Computed values

Q: What does optB88-vdW give for orthorhombic sodium chromium oxide (Na2CrO2) (Immm)?
A: The magnetic moment per atom is 0.66 Bohr magnetons per atom.

Q: What does r²SCAN give for orthorhombic lithium nickel fluoride (LiNi5F12) (Cmmm)?
A: The magnetic moment per atom is 0.61 Bohr magnetons per atom.

Q: What does TPSS give for Cs3MnBr5 (I4/mcm)?
A: The magnetic moment per atom is 0.56 Bohr magnetons per atom.

Task: estimate the r²SCAN result for monoclinic barium silver manganese fluoride (BaAgMnF6) (Cc).
Answer: magnetic moment per atom 0.45 Bohr magnetons per atom

Task: estimate the PBE0 result for monoclinic MnPS3 (C2/m) (+2.25% uniaxial strain along [010], other dimensions held).
Answer: magnetic moment per atom 0.00 Bohr magnetons per atom

Q: What does GGA-PBEsol give for Pb2SbVO6 (Amm2) (remark: doubtful: the run may have ended in a false, metastable or unconverged electronic or spin state)?
A: The magnetic moment per atom is 0.16 Bohr magnetons per atom.

Task: estimate the r²SCAN result for Li3Fe4ZnO8 (P-1).
Answer: magnetic moment per atom 0.04 Bohr magnetons per atom

Q: What does r²SCAN give for trigonal FeCoMn intermetallic (P3m1)?
A: The magnetic moment per atom is 2.15 Bohr magnetons per atom.

Task: estimate the GGA-PBEsol result for cubic zinc manganese telluride (ZnMn2Te4) (Fd-3m).
Answer: magnetic moment per atom 1.12 Bohr magnetons per atom

Q: What does GGA-PBEsol give for monoclinic iron chromium silicide (FeCrSi2) (P21) (-1.5% uniaxial strain along [100])?
A: The magnetic moment per atom is 0.14 Bohr magnetons per atom.

Task: estimate the r²SCAN result for cubic nickel zinc silicide (Ni2ZnSi) (Fm-3m) (on the lattice of Ni2ZnGe).
Answer: magnetic moment per atom 0.00 Bohr magnetons per atom

Task: estimate the PBE+U result for monoclinic V2MgC4O12 (C2).
Answer: magnetic moment per atom 0.21 Bohr magnetons per atom